Simulation summary

Within DFT-HSE06, electron transport in Er-Ag-Pb compound ErAgPb in P-62m is found to have a Seebeck coefficient at 600 K (doping 1e+18 per cm³) of -12 μV/K, a Seebeck coefficient at 600 K (doping 1e+19 per cm³) of -12 μV/K, a Seebeck coefficient at 600 K (doping 1e+20 per cm³) of -15 μV/K and a Seebeck coefficient at 600 K (doping 1e+21 per cm³) of -14 μV/K.
Electron transport in yttrium scandium sulfide YSc3S6 in P2_1/m was studied in HSE06+SOC, where its Seebeck coefficient at 600 K (doping 1e+18 per cm³) equals -556 μV/K, its Seebeck coefficient at 600 K (doping 1e+19 per cm³) equals -359 μV/K, its Seebeck coefficient at 600 K (doping 1e+20 per cm³) equals -171 μV/K and its Seebeck coefficient at 600 K (doping 1e+21 per cm³) equals -35 μV/K.
Electron transport in HoBi2O4Cl in P4/mmm was studied in DFT-HSE06, where its Seebeck coefficient at 600 K (doping 1e+18 per cm³) equals -425 μV/K, its Seebeck coefficient at 600 K (doping 1e+19 per cm³) equals -233 μV/K and its Seebeck coefficient at 600 K (doping 1e+20 per cm³) equals -82 μV/K.
Within HSE06+SOC, hole carriers in monoclinic GeAs is found to have a Seebeck coefficient at 600 K (doping 1e+18 per cm³) of 552 μV/K, a Seebeck coefficient at 600 K (doping 1e+19 per cm³) of 354 μV/K, a Seebeck coefficient at 600 K (doping 1e+20 per cm³) of 163 μV/K and a Seebeck coefficient at 600 K (doping 1e+21 per cm³) of 40 μV/K.
Within HSE06+SOC, hole carriers in cadmium zinc oxide Cd3ZnO4 in Cmmm is found to have a Seebeck coefficient at 600 K (doping 1e+18 per cm³) of 736 μV/K, a Seebeck coefficient at 600 K (doping 1e+19 per cm³) of 539 μV/K, a Seebeck coefficient at 600 K (doping 1e+20 per cm³) of 344 μV/K and a Seebeck coefficient at 600 K (doping 1e+21 per cm³) of 171 μV/K.
Hole carriers in half-Heusler ScPtSb was studied in HSE06+SOC, where its Seebeck coefficient at 600 K (doping 1e+18 per cm³) equals 502 μV/K, its Seebeck coefficient at 600 K (doping 1e+19 per cm³) equals 308 μV/K and its Seebeck coefficient at 600 K (doping 1e+20 per cm³) equals 137 μV/K.
Within r2SCAN+SOC, electron transport in scandium tungsten oxide Sc6WO12 in R-3 (remark: The electrons are so heavy that they may hop rather than move in bands, which the calculation assumes) is found to have a Seebeck coefficient at 600 K (doping 1e+18 per cm³) of -790 μV/K, a Seebeck coefficient at 600 K (doping 1e+19 per cm³) of -591 μV/K, a Seebeck coefficient at 600 K (doping 1e+20 per cm³) of -392 μV/K and a Seebeck coefficient at 600 K (doping 1e+21 per cm³) of -190 μV/K.
Hole carriers in zirconium titanium palladium antimonide Zr2TiPd4Sb4 in I-42m was studied in r2SCAN+SOC (remark: The undoped crystal's own electrons and holes change the coefficient by 10 μV/K or more up to 10¹⁸ per cm³ at 600 K and up to 10¹⁹ at 900 K, and the second set's often at heavier doping and lower temperature too. Those values hang on the gap, and on giving electrons and holes the same relaxation time. HSE06 gives these bands a gap of 0.79 eV), where its Seebeck coefficient at 600 K (doping 1e+18 per cm³) equals 551 μV/K, its Seebeck coefficient at 600 K (doping 1e+19 per cm³) equals 435 μV/K, its Seebeck coefficient at 600 K (doping 1e+20 per cm³) equals 245 μV/K and its Seebeck coefficient at 600 K (doping 1e+21 per cm³) equals 108 μV/K.
Within HSE06+SOC, hole carriers in CaGa2TeO6 in C2/c is found to have a Seebeck coefficient at 600 K (doping 1e+18 per cm³) of 804 μV/K, a Seebeck coefficient at 600 K (doping 1e+19 per cm³) of 605 μV/K, a Seebeck coefficient at 600 K (doping 1e+20 per cm³) of 407 μV/K and a Seebeck coefficient at 600 K (doping 1e+21 per cm³) of 208 μV/K.
Holes in Cd5(BO3)3F in Cm was studied in HSE06+SOC (remark: The holes are so heavy that they may hop rather than move in bands, which the calculation assumes), where its Seebeck coefficient at 600 K (doping 1e+18 per cm³) equals 817 μV/K, its Seebeck coefficient at 600 K (doping 1e+19 per cm³) equals 618 μV/K, its Seebeck coefficient at 600 K (doping 1e+20 per cm³) equals 420 μV/K and its Seebeck coefficient at 600 K (doping 1e+21 per cm³) equals 221 μV/K.
Within r2SCAN+SOC, electrons in Li2TaO3 in C2/m (remark: The undoped crystal's own electrons and holes change the coefficient by 10 μV/K or more up to 10¹⁸ per cm³ at 600 K and up to 10²⁰ at 900 K, and the second set's often at heavier doping and lower temperature too. Those values hang on the gap, and on giving electrons and holes the same relaxation time. r2SCAN usually makes a gap too narrow. HSE06 gives these bands a gap of 1.46 eV) is found to have a Seebeck coefficient at 600 K (doping 1e+18 per cm³) of -454 μV/K, a Seebeck coefficient at 600 K (doping 1e+19 per cm³) of -522 μV/K, a Seebeck coefficient at 600 K (doping 1e+20 per cm³) of -330 μV/K and a Seebeck coefficient at 600 K (doping 1e+21 per cm³) of -141 μV/K.
Electron transport in H5As3O10 in P-1 was studied in HSE06+SOC, where its Seebeck coefficient at 600 K (doping 1e+18 per cm³) equals -502 μV/K, its Seebeck coefficient at 600 K (doping 1e+19 per cm³) equals -307 μV/K and its Seebeck coefficient at 600 K (doping 1e+20 per cm³) equals -131 μV/K.
Within r2SCAN+SOC, holes in CsYZnSe3 in Cmcm is found to have a Seebeck coefficient at 600 K (doping 1e+18 per cm³) of 600 μV/K, a Seebeck coefficient at 600 K (doping 1e+19 per cm³) of 404 μV/K, a Seebeck coefficient at 600 K (doping 1e+20 per cm³) of 217 μV/K and a Seebeck coefficient at 600 K (doping 1e+21 per cm³) of 74 μV/K.
Within HSE06+SOC, electron transport in lanthanum magnesium niobium nitride LaMg2NbN4 in Pmn2_1 is found to have a Seebeck coefficient at 600 K (doping 1e+18 per cm³) of -531 μV/K, a Seebeck coefficient at 600 K (doping 1e+19 per cm³) of -334 μV/K, a Seebeck coefficient at 600 K (doping 1e+20 per cm³) of -153 μV/K and a Seebeck coefficient at 600 K (doping 1e+21 per cm³) of -83 μV/K.
Within HSE06+SOC, electron transport in Ba2La2ZnW2O12 in R-3 is found to have a Seebeck coefficient at 600 K (doping 1e+18 per cm³) of -789 μV/K, a Seebeck coefficient at 600 K (doping 1e+19 per cm³) of -591 μV/K, a Seebeck coefficient at 600 K (doping 1e+20 per cm³) of -392 μV/K and a Seebeck coefficient at 600 K (doping 1e+21 per cm³) of -192 μV/K.
Hole carriers in weberite-type La3NbO7 in Pnma was studied in HSE06+SOC, where its Seebeck coefficient at 600 K (doping 1e+18 per cm³) equals 717 μV/K, its Seebeck coefficient at 600 K (doping 1e+19 per cm³) equals 518 μV/K, its Seebeck coefficient at 600 K (doping 1e+20 per cm³) equals 321 μV/K and its Seebeck coefficient at 600 K (doping 1e+21 per cm³) equals 132 μV/K.
Within r2SCAN+SOC, electrons in LiBa2B5O10 in P21/m is found to have a Seebeck coefficient at 600 K (doping 1e+18 per cm³) of -570 μV/K, a Seebeck coefficient at 600 K (doping 1e+19 per cm³) of -373 μV/K, a Seebeck coefficient at 600 K (doping 1e+20 per cm³) of -192 μV/K and a Seebeck coefficient at 600 K (doping 1e+21 per cm³) of -78 μV/K.
Within HSE06+SOC, holes in Ti2TlC in P63/mmc is found to have a Seebeck coefficient at 600 K (doping 1e+18 per cm³) of 17 μV/K, a Seebeck coefficient at 600 K (doping 1e+19 per cm³) of 17 μV/K, a Seebeck coefficient at 600 K (doping 1e+20 per cm³) of 17 μV/K and a Seebeck coefficient at 600 K (doping 1e+21 per cm³) of 17 μV/K.
Hole carriers in C5H5Cs in Pnma was studied in r2SCAN+SOC (remark: The holes are so heavy that they may hop rather than move in bands, which the calculation assumes), where its Seebeck coefficient at 600 K (doping 1e+18 per cm³) equals 849 μV/K, its Seebeck coefficient at 600 K (doping 1e+19 per cm³) equals 650 μV/K, its Seebeck coefficient at 600 K (doping 1e+20 per cm³) equals 452 μV/K and its Seebeck coefficient at 600 K (doping 1e+21 per cm³) equals 252 μV/K.
Holes in Mg2ScSbO6 in R3 was studied in r2SCAN+SOC, where its Seebeck coefficient at 600 K (doping 1e+18 per cm³) equals 878 μV/K, its Seebeck coefficient at 600 K (doping 1e+19 per cm³) equals 679 μV/K, its Seebeck coefficient at 600 K (doping 1e+20 per cm³) equals 481 μV/K and its Seebeck coefficient at 600 K (doping 1e+21 per cm³) equals 284 μV/K.
Within r2SCAN+SOC, electron transport in Ba3(BO3)(PO4) in P6_3mc is found to have a Seebeck coefficient at 600 K (doping 1e+18 per cm³) of -536 μV/K, a Seebeck coefficient at 600 K (doping 1e+19 per cm³) of -339 μV/K, a Seebeck coefficient at 600 K (doping 1e+20 per cm³) of -154 μV/K and a Seebeck coefficient at 600 K (doping 1e+21 per cm³) of -36 μV/K.
Within r2SCAN+SOC, hole carriers in barium calcium selenide BaCa4Se5 in C2/m is found to have a Seebeck coefficient at 600 K (doping 1e+18 per cm³) of 591 μV/K, a Seebeck coefficient at 600 K (doping 1e+19 per cm³) of 394 μV/K, a Seebeck coefficient at 600 K (doping 1e+20 per cm³) of 205 μV/K and a Seebeck coefficient at 600 K (doping 1e+21 per cm³) of 67 μV/K.
Within r2SCAN+SOC, electron transport in Zn(HSeO3)2·2H2O in P2_1/c is found to have a Seebeck coefficient at 600 K (doping 1e+18 per cm³) of -715 μV/K, a Seebeck coefficient at 600 K (doping 1e+19 per cm³) of -517 μV/K, a Seebeck coefficient at 600 K (doping 1e+20 per cm³) of -321 μV/K and a Seebeck coefficient at 600 K (doping 1e+21 per cm³) of -137 μV/K.
Holes in SrY2Si2S8 in Cc was studied in r2SCAN+SOC (remark: The holes are so heavy that they may hop rather than move in bands, which the calculation assumes), where its Seebeck coefficient at 600 K (doping 1e+18 per cm³) equals 743 μV/K, its Seebeck coefficient at 600 K (doping 1e+19 per cm³) equals 545 μV/K, its Seebeck coefficient at 600 K (doping 1e+20 per cm³) equals 346 μV/K and its Seebeck coefficient at 600 K (doping 1e+21 per cm³) equals 148 μV/K.